1. non-crystalline HfO2 carrying 6.7 fluorine atoms per nm² of surface, C atom (bonded to 2 O) of intact adsorbed CO2, coverage 0.84 per nm²: r2SCAN+rVV10 (remark: one small patch, and a learned potential made the glass; the surface is metastable, as it has a lower form; a bond of the surface opens) C-O bond length (min) 1.15 Å, maximum C–O bond length 1.17 Å, height relative to the topmost heavy atom of the surface before adsorption 0.1 Å